r2SCAN predicts that Ba8Ru7O24 (barium ruthenium oxide) (R-3m, #166) has a bulk modulus B of 116 GPa.
r2SCAN gives the (11-24) surface of YZrB4 (P6/mmm) a work function φ of 3.4 eV.
HSE06 predicts that PbHf24Si7O64 (P1, #1) has a computed band gap of 4.0 eV.
r2SCAN gives the (111) surface of LaPt4In (F-43m) a surface energy γ of 1.3 J m-2.
HSE06 predicts that GeSi6C7 (R3, #146) has a computed smallest direct gap of 3.01 eV and a computed band gap including spin-orbit coupling of 2.29 eV.
r2SCAN+rVV10 gives K3Li2Ag4Sb3S12 (I-4, #82) a bulk modulus B of 35 GPa.
r2SCAN predicts that the Ni-Cu-Pb compound Ni3Cu2Pb (P4/nmm, #129) has an atomic volume of 14 Å³ per atom.
r2SCAN gives MgCr5S8 (magnesium chromium sulfide) (I-4m2, #119) a computed band gap of 0.3 eV.